InGaSSe in No. 156, isolated sheet, layer number N = 1; LDA (remark: doubtful); IP: 5.92 eV
NiTe (nickel(II) telluride), (101̄0) surface slab, roughly 14 angstroms thick; PBEsol; unit cell dimension a: 3.994 Å; b: 5.183 Å; ⟨dNN⟩: 2.580 Å; thickness excluding van der Waals radii: 12.39 Å
Cu2WP2Cl2, Ta substituting for W in a sheet, 1 in 4; r2SCAN+rVV10; net μ_spin per cell: 1 μB; largest atomic spin magnetic moment: 0.159 μB
SiGe₂N₄ in No. 11; SevenNet-0 (machine-learned potential); atomic volume: 11.9 A^3/atom
matlockite-type BaFCl in P4/nmm, (100) surface, 6.6 Å film; PBE; electron affinity: 1.25 eV
(0001)-oriented hexagonal rubidium arsenide surface, 21.8 Å slab; WC (remark: doubtful); workfunction: 0.80 eV
kieserite-type MgH₂SeO₅, neutral Mg-on-Se antisite, 36-atom supercell; r2SCAN; net μ_spin per cell: 4 μB; largest atomic spin magnetic moment: 0.754 μB
ordered Hf₀.₂₅Zr₀.₇₅O₂ in No. 115, neutral Zr-site vacancy (site 1 of 2), 48 atoms per supercell, pure elements as reference; MACE-MPA-0 (machine-learned potential); formation energy E_f: 15.17 eV
stishovite (silica) in No. 136, (100) surface, 4.2 Å slab; RPBE (remark: doubtful: it includes the strain energy of another functional's geometry); surface formation energy: 0.66 J/m^2; vs lab value: SiO2 (amorphous): mean surface energy = 0.259 J/m² (296 K, surface enthalpy, dried precipitated silica gel, heat of solution calorimetry)
TaW2MoS8 in Pmm2; r2SCAN+D3(BJ)-ATM; mean density of states in a window of roughly ±0.4 eV centred on EF: 0.199 states/eV per atom
ordered Si₁.₅Ge₀.₅C in No. 156, As at the Ge position, 1/4 substitution; PBE+D3(BJ) (remark: doubtful); ΔE_sub: 1.33 eV
(001)-oriented B-phase vanadium dioxide surface, 12.3 Å slab; PBE; mean density of states in a window of roughly ±0.2 eV centred on EF: 0.450 states/eV per atom; spin polarisation in the vicinity of the Fermi level: 98.89 %; largest atomic spin magnetic moment: 0.998 μB
InAlO₃ in No. 155, N at the O position (4-fold site), with 16.7% nitrogen; PBE; unit cell dimension a: 5.311 Å; lattice parameter c: 13.73 Å; doped-site bond distance d_avg, averaged over the 4 nearest neighbours: 2.085 Å; relative change in volume per atom: 1.839 %
Cs2InAlBr2Cl4 in I4/mmm; PBEsol; formation enthalpy: -1.60 eV per atom
L12 Pt₃Pb, Al at the Pb position, 1/8 substitution; PBEsol; unit cell dimension a: 4.046 Å; doped-site bond distance d_avg, averaged over the 12 nearest neighbours: 2.773 Å; relative change in volume per atom: -1.605 %
(112̄0)-oriented theta-tantalum nitride surface in No. 187, 5.8 Å slab; PBEsol; workfunction: 4.43 eV; vs lab value: TaN (phase not stated): work function = 4.3 eV (film, approximate, gate metal)